r2SCAN+U run on hafnium titanium oxide Hf2TiO5 (Cmcm, orthorhombic) (remark: the magnetic order is undecided) finished: magnetic moment per atom = 0.25 μB/atom
r2SCAN+U run on NaMn2O3 (P-31m) (remark: the magnetic order is undecided) finished: magnetic moment per atom = 0.67 μB/atom
DFT (r2SCAN) run on lithium cobalt iron sulfide Li3CoFeS4 (Cm, monoclinic) finished: magnetic moment per atom = 0.00 μB/atom
DFT (r2SCAN) run on intermetallic TiPt (P2_1/m, monoclinic) (remark: the magnetic order is undecided) finished: magnetic moment per atom = 0.00 μB/atom